Compound	Space group	System	Functional	Result
rhombohedral Mg<sub>2</sub>Zn<sub>17</sub>	R-3m, No. 166	-	r2SCAN	density 6.66 g/cm³; energy above competing phases 39 meV/atom; cohesive energy 1.51 eV/atom; states at Fermi level 0.26 per eV per atom
KAuO2	Pmmm	-	GLLB-SC	computed excess of the least direct gap over the band gap in GLLB-SC 0.34 eV
cubic Zr<sub>9</sub>Co<sub>7</sub>In<sub>14</sub>	Fm-3m, No. 225	-	r2SCAN+DMFT at 600 K with a fixed double counting	daylight transmittance of a metal's 10 nm film by DMFT 16 %; paramagnet's gap in DMFT's optics 0.0 eV; weight of the conductivity under 0.5 eV by DMFT, as a share of the bands' 111 %; absorption coefficient at 5000 nm by DMFT 20.1 per μm; reflectance at 5000 nm by DMFT 78 %; solar absorptance of a flat surface by DMFT 42 %
hexagonal TcIr	P-6m2, No. 187	-	r2SCAN	formation energy -0.23 eV/atom
LuWN2	P-1	-	r2SCAN+rVV10	density 14.28 g/cm³; energy above competing phases 153 meV/atom; cohesive energy 6.87 eV/atom
monoclinic Al<sub>9</sub>Si<sub>2</sub>O<sub>16</sub>(BO<sub>3</sub>)	Cm, No. 8	-	r2SCAN	volume 10.6 Å³/atom
BaAu2S2	I41/amd	-	r2SCAN	electron-phonon coupling λ with 0.1 holes per atom in r2SCAN 0.28; logarithmic mean energy of the phonons that couple with 0.1 holes per atom in r2SCAN 5.3 meV; superconducting temperature by anisotropic theory with 0.1 holes per atom in r2SCAN 0.0 K; superconducting temperature with 0.1 holes per atom in r2SCAN 0.0 K
LuAlB4	Pbam	-	r2SCAN	lowest plasma frequency of any direction 3.12 eV; highest plasma frequency of any direction 5.44 eV; plasma frequency along a 3.31 eV; plasma frequency along b 3.12 eV; plasma frequency along c 5.44 eV; root-mean-square Fermi velocity 7.32 10⁵ m/s
rhombohedral ZnIn<sub>2</sub>SnO<sub>6</sub>	R3, No. 146	-	r2SCAN	lattice thermal conductivity in its best direction at 300 K by the Boltzmann equation in r2SCAN 7.10 W/(m K)
tetragonal Sr<sub>2</sub>GaNbO<sub>6</sub>	I4/m, No. 87	gap: HSE06, wavelength: 193, period: 100, width: 30, height: 175	Meep, on r2SCAN+U with the gap of HSE06	wire-grid extinction ratio at 193 nm 51.1 dB; wire-grid transmittance at 193 nm 23 %
AgInS2	Pna21	-	a photodiode's simulation (drift-diffusion, with HSE06's gap and AMSET on r2SCAN's bands)	photodiode bandwidth 11.75 GHz; bandwidth-efficiency product 11.75 GHz; saturation current density 434.5 A/cm²; quantum efficiency at 193 nm 100 %
trigonal Ti<sub>3</sub>NbAl<sub>2</sub>C<sub>2</sub>	P3m1, No. 156	-	r2SCAN	resistivity at 300 K of a square wire 8 nm wide in r2SCAN, with any correction for spin-orbit coupling 29.5 μΩ cm; Drude lifetime of the electrons at 300 K in r2SCAN, with any correction for spin-orbit coupling 24.2 fs; phonon-limited resistivity at 77 K by Ziman's formula in r2SCAN, with any correction for spin-orbit coupling 1.39 μΩ cm; plasma energy in r2SCAN, with any correction for spin-orbit coupling 3.16 eV; rise of the phonon-limited resistivity with temperature at 300 K 0.437 % per K; ratio of the highest to the lowest resistivity by direction in r2SCAN, with any correction for spin-orbit coupling 3.38